First-principles data

Crystal	Symmetry	System	Method	Remark	Result
Ba2AgAuO4	C2/m	+1.12% shear strain between [100] and [001]	DFT-PBEsol	-	strain energy 0.237 meV atom⁻¹; τ_shear 0.388 GPa
SrLa2AlO	P4/mmm	-	r2SCAN+D4	-	volume per atom 26 Å^3/atom
Cu4PtZn2	I4/mmm, #139	-	DFT-r2SCAN	-	phonon-limited basal-plane resistivity at 300 K 4.048 μΩ-cm; ρph(300 K) along c 56.36 μΩ-cm; e-ph coupling constant 0.126; average distance an electron travels between collisions at 300 K 31.76 nm
Ba5In	P4/mmm	+1.2% biaxial strain in the (100) plane	DFT-r2SCAN	-	volume per atom 59 Å^3/atom
Hf2N4NbZr	P4/mmm, #123	-	DFT-HSE06	-	calculated energy band gap 0.0 eV
ordered Hf0.5Ti0.5NbN	Pm, #6	-	SevenNet-l3i5 (machine-learned potential)	-	volume per atom 14 Å^3/atom
ordered In0.5Ga0.25Al0.25P0.75Sb0.25	Cm, #8	+2% biaxial strain parallel to (001), zero out-of-plane strain	DFT-HSE06	-	calculated energy band gap 0.9 eV
ordered In0.2Ga0.8P0.4Sb0.6	R3m, #160	at p = 4 GPa	DFT (LDA)	-	volume per atom 24 Å^3/atom
ordered Ta4CoSi0.5Ge0.5	P422, #89	-	DFT-r2SCAN	-	average DOS within approximately ±0.4 eV of the Fermi level 0.788 states/eV per atom; highest zone-center phonon frequency of the computed cell 438.9 cm⁻¹; energy relative to the composition-weighted average of Ta4CoSi and Ta4CoGe in their I422 forms -2.436 meV atom⁻¹
niobium subcarbide	P-3m1, #164	-	PBEsol+DMFT	-	largest persistent d-electron local moment in the paramagnet 0.000 μB; maximum equal-time d-shell moment 1.683 μB; ratio of the quasiparticle effective mass to the band mass 1.078
Ag2MgS4Si	I-4, #82	-	DFT-r2SCAN	-	lowest ω_opt(Γ) (< 0 if imaginary) 31.79 cm⁻¹; average electronic part of the relative permittivity 5.243; long-wavelength index of refraction (isotropic average) 2.290; birefringence (ne − no) -0.076
Pb4CdTe5	Immm	-	DFT-r2SCAN	doubtful	directionally averaged hole effective mass (harmonic mean) 0.288 mₑ